Within LDA, CaAl₂HfO₆ [No. 44] is found to have an electron effective mass m* of 1.10 m_0.
Within optB86b-vdW, ordered In₀.₂₅Ga₀.₂₅Al₀.₅N [No. 156] is found to have an electron effective mass m* of 0.24 m_0.
Within PBE+D3(BJ), ordered In₀.₇₅Ga₀.₂₅Se₀.₅S₀.₅ [No. 160] (-1.5% biaxial strain parallel to (0001), zero out-of-plane strain) is found to have an electron effective mass m* of 0.12 m_0.
Na4Cl3Br [I4/mmm] was studied in WC, where its electron effective mass m* equals 0.37 m_0.
Within r2SCAN, Hf3ZrO8 [Pmm2] (remark: doubtful: the result may have an error that comes from the set-up or the analysis) is found to have an electron effective mass m* of 1.09 m_0.
ScGe₂SbSe₅ [No. 156] was studied in rev-vdW-DF2 (remark: doubtful), where its electron effective mass m* equals 0.57 m_0.
LiBiHf₂O₆ [No. 225] was studied in LDA (remark: doubtful), where its electron effective mass m* equals 0.25 m_0.
Cd2HgSeTe2 [P3m1] was studied in revPBE+D3(BJ) (remark: doubtful: the gap is so narrow that the bands may be inverted), where its electron effective mass m* equals 0.03 m_0.